At the r2SCAN level, Ag at the Σ11 (113)[1-10] symmetric tilt grain boundary in bcc Mo (substituting for Mo 1.1 Å from the boundary plane, one solute atom per 0.99 nm²) (remark: this method missed its lab check) shows a segregation energy relative to a substitutional site in bulk Mo (negative = favorable segregation) of -0.56 eV.

According to PBEsol, Ag at the coincidence-site interface joining Mo(110) to TiN(001) (one solute atom per 0.84 nm², with TiN strained -1.9% and -4.1% to fit a 12:10 surface-cell match at 26.2° rotation) (remark: not checked against measurements; an idealized interface, with no sites tried inside the TiN) has an E_seg at the most favorable segregation site, relative to a substitutional site in bulk Mo (negative if bound) of -1.08 eV.